Computed values

| Formula | Space group | Case | Method | Remark | Result |
|---|---|---|---|---|---|
| monoclinic NiNbO4 (001) | No. 13 | 9.9 Å film | hybrid DFT (HSE06) | doubtful: this k-mesh is coarse for a metal | ionisation energy 8.57 eV |
| orthorhombic Zn3S2Se | No. 44 | Cd substituting for Zn (next to 2 S and 2 Se), 1 in 15 | PET-OMAD-S (machine-learned potential) | - | energy of substitution 0.45 eV |
| Zn2SSe | P-4m2 | Sb substituting for S, 1 in 8 | DFT (PBE) | - | cell length a 3.998 Å; c 5.576 Å; average distance from the dopant site to its 4 nearest neighbors 2.595 Å; relative variation of the volume per atom 2.262 % |
| MoCo2B4 | - | film, in (001) orientation,, about 12 Å thick, with Fe for the outermost Co | DFT (PBEsol) | - | density of states within about 0.2 eV of the Fermi energy 0.354 states/eV per atom; spin polarization ratio near the Fermi energy -13.71 %; largest atomic spin magnetic moment 1.560 Bohr magnetons |
| orthorhombic CdZnO2 (100) | No. 31 | 6.8 Å film | HSE06@PBE | - | calculated E_gap 2.41 eV |
| fcc Co | - | Al substitutional, 1 in 27 | DFT (PBE) | - | density of states within about 0.4 eV of the Fermi energy 1.132 states/eV per atom; spin polarization ratio near the Fermi energy -64.95 %; total spin magnetic moment of the cell 40.97 Bohr magnetons; largest atomic spin magnetic moment 1.646 Bohr magnetons |
| trigonal Ga4TeSe2S | No. 156 | - | rev-vdW-DF2 | - | calculated maximum gap around the Fermi energy 0.490 eV; calculated gap between the highest occupied and lowest unoccupied levels 0.490 eV |
| δ-NbNi3 (100) | - | 8.4 Å film | DFT (r2SCAN) | - | surface energy 2.39 J m⁻² |